First-principles data

* isolated Si center in polar HfO2:Si for Δμ(O) = −1.8 eV: VASP (HSE06 single points, Freysoldt) relaxation energy (1st e⁻) 1.86 eV, optical depth of the first trapped electron 2.77 eV, U value of the defect 0.0344 eV, binding energy 0.000 eV
* N on a 4-fold site with a neighboring Ga atom in Y2O3 for Δμ(O) = −3 eV: VASP (PBEsol, Makov-Payne) relaxation energy (1st e⁻) 1.27 eV, optical depth of the first trapped electron 1.17 eV, U value of the defect -0.287 eV